[r2SCAN] amorphous InGaZnO4 cooled from the melt at 270 K/ps, O atom (bonded to 3 In and 1 Zn; 3.22 Å from the defect) at interstitial H (charge -1; as H on metal; nearest metals Zn at 1.7 Å, In at 1.8 Å, Ga at 2.5 Å, Zn at 3.3 Å and Zn at 3.3 Å) (remark: such values missed their lab check; a learned potential made the glass; usually not the lowest form at this charge): ¹⁷O quadrupole coupling C_Q (eQV_zz/h) = -1.22 MHz, asymmetry parameter of the nuclear quadrupole interaction = 0.75
[r2SCAN+rVV10] CF4 adsorbed on α-cristobalite SiO2(101) with 4.9 Si-CH3 per nm², coverage 0.61 per nm², intact: shortest non-bonded adsorbate F to surface H distance = 2.57 Å, largest change in C–F bond distance upon adsorption = 0.002 Å